1. NbO in Pm-3m, Nb-site Sc, 1 of 12 replaced: HSE06 electronic DOS in a window of about ±0.4 eV centered on the Fermi energy 0.211 states/eV per atom
2. Sc4Ge3 in I-43d: SCAN+rVV10 electronic DOS in a window of about ±0.4 eV centered on the Fermi energy 0.480 states/eV per atom
3. hexagonal Sb2Te in P-3m1, In substituting for Sb (site 2 of 3), 1 in 24: r²SCAN+rVV10 electronic DOS in a window of about ±0.4 eV centered on the Fermi energy 0.171 states/eV per atom
4. MgScTiS<sub>4</sub> in Imma, S-site F (next to 1 Mg, 1 Sc and 2 Ti), doped with 12.5% fluorine: vdW-DF2 electronic DOS in a window of about ±0.4 eV centered on the Fermi energy 0.452 states/eV per atom, spin polarisation near the Fermi level 43.94 %, net spin magnetization integrated over the cell 2.909 μB, largest single-site spin moment (m<sub>max</sub>) 1.046 μB
5. Zr6RhSn in Pm-3, Pt substituting for Rh, 1 in 4: AM05 electronic DOS in a window of about ±0.4 eV centered on the Fermi energy 1.115 states/eV per atom
6. Hf2PdSi2 in Immm: rev-vdW-DF2 electronic DOS in a window of about ±0.4 eV centered on the Fermi energy 0.535 states/eV per atom
7. Ti<sub>3</sub>Ag<sub>2</sub> in I4/mmm, neutral antisite Ti on the Ag sublattice, 25-site supercell: HSE06 electronic DOS in a window of about ±0.4 eV centered on the Fermi energy 0.807 states/eV per atom
8. Cu<sub>3</sub>Si<sub>2</sub> in R-3m, neutral missing Si atom, 35-site supercell: vdW-DF3-opt2 electronic DOS in a window of about ±0.4 eV centered on the Fermi energy 0.307 states/eV per atom
9. Pt<sub>2</sub>CuZn in P4/mmm, neutral antisite Zn on the Pt sublattice, 32-site supercell: HSE06 electronic DOS in a window of about ±0.4 eV centered on the Fermi energy 0.246 states/eV per atom
10. BaIrRhCu in R3m: PBEsol electronic DOS in a window of about ±0.4 eV centered on the Fermi energy 0.886 states/eV per atom, spin polarisation near the Fermi level -7.69 %, largest single-site spin moment (m<sub>max</sub>) 0.266 μB
11. Pt<sub>3</sub>Ni<sub>5</sub> in C2/m, Ni-site Fe (next to 9 Ni and 3 Pt), 1 of 15 replaced: HISS electronic DOS in a window of about ±0.4 eV centered on the Fermi energy 0.285 states/eV per atom, spin polarisation near the Fermi level -14.94 %, net spin magnetization integrated over the cell 18.92 μB, largest single-site spin moment (m<sub>max</sub>) 3.541 μB
12. CaNi<sub>4</sub>Sb<sub>2</sub> in P4<sub>2</sub>/mnm: r2SCAN electronic DOS in a window of about ±0.4 eV centered on the Fermi energy 0.847 states/eV per atom